A (010) slab of Ga2Ge2O7 [P2_1/c, no. 14] (d_slab = 9.7 Å) was studied in PBEsol, where its specific surface energy equals 0.97 J/m2.

Within PBEsol, a (110) slab of ScIrGa2 [Cmcm, no. 63] (d_slab = 11.5 Å) is found to have a density of states within about 0.2 eV of the Fermi energy of 0.495 states/eV per atom.

Within HSE06, SrPb2F6 [Immm, no. 71] is found to have a calculated largest energy gap near the Fermi level of 5.871 eV and a calculated energy gap between occupied and unoccupied states of 5.871 eV.

IrAl3 [P6_3/mmc, no. 194] was studied in HSEsol, where its density of states within about 0.4 eV of the Fermi energy equals 0.172 states/eV per atom.